{"compound": "Ti3Mo2Co", "space_group": "P4/mmm", "system": "(110) surface, 8.7 Å film", "method": "DFT (PBEsol)", "work function [eV]": 4.42}
{"compound": "L12 TiPd3", "system": "(311) surface plane, 3.5 Å thick", "method": "DFT (PBEsol)", "work function [eV]": 4.50}
{"compound": "Pt2Au", "space_group": "P-3m1", "system": "(0001) surface, 20.9 Å film", "method": "SG4", "work function [eV]": 5.78}
{"compound": "LaYPd2In4", "space_group": "No. 38", "system": "(010) surface plane, 11.4 Å thick", "method": "r²SCAN+D3(BJ)-ATM", "work function [eV]": 3.87}
{"compound": "beta-TcCl3", "system": "2D sheet, thickness 1 layer", "method": "r²SCAN+D3(BJ)", "work function [eV]": 5.62}
{"compound": "TaCoNiAl", "space_group": "No. 216", "system": "(110) surface plane, 8.3 Å thick", "method": "DFT (PBEsol)", "work function [eV]": 4.53}
{"compound": "IrCo2Pt", "space_group": "P4/nmm", "system": "(100) surface, 7.4 Å film", "method": "r2SCAN meta-GGA", "remark": "doubtful", "work function [eV]": 5.00}
{"compound": "TaMn2Si", "space_group": "Fm-3m", "system": "(110) surface, 4.1 Å film", "method": "PBEsol+SOC", "work function [eV]": 4.46}
{"compound": "NaZrS2", "space_group": "No. 166", "system": "(11-20) surface plane, 5.4 Å thick", "method": "r2SCAN meta-GGA", "remark": "doubtful", "work function [eV]": 3.49}
{"compound": "RhCo", "space_group": "No. 141", "system": "(101) surface plane, 13.0 Å thick", "method": "DFT (PBEsol)", "work function [eV]": 4.65}
{"compound": "TiV2N", "space_group": "No. 129", "system": "(100) surface plane, 6.0 Å thick", "method": "r2SCAN meta-GGA", "work function [eV]": 3.56}
{"compound": "Zr2IrPtSi2", "space_group": "No. 31", "system": "(100) surface plane, 7.8 Å thick", "method": "r2SCAN meta-GGA", "work function [eV]": 4.43}
{"compound": "Zr2Se3Te", "system": "neutral Se vacancy (site 1 of 3) in a sheet, 36-atom cell", "method": "HSE06 hybrid DFT", "remark": "doubtful", "work function [eV]": 4.69}
{"compound": "La3RhNi2Sn3", "system": "(10-10) slab, thickness: approx. 13 Å, indexing: ordered cell", "method": "r2SCAN meta-GGA", "work function [eV]": 2.69}
{"compound": "YIr4Ga6", "system": "(001) slab, thickness: approx. 9 Å, indexing: ordered cell", "method": "vdW-DF2", "work function [eV]": 4.72}
{"compound": "Y3Au4Ga2", "space_group": "No. 12", "system": "(010) surface plane, 4.5 Å thick", "method": "HSE06 hybrid DFT", "work function [eV]": 3.94}